Crystal; Symmetry; Case; Theory; Lattice constant a [angstrom]; c lattice constant [angstrom]; Mass per unit volume [g/cm³]; Average nearest-neighbour interatomic distance [angstrom]; Smallest first-neighbour distance of gallium [angstrom]; Longest center-to-vertex distance in the Ga coordination polyhedron [angstrom]
ordered Ga0.75Al0.25P0.25As0.75; R3m, no. 160; -1.2% biaxial strain parallel to (11-20); HSE06; 3.951; 38.54; 4.661; 2.402; 2.350; 2.440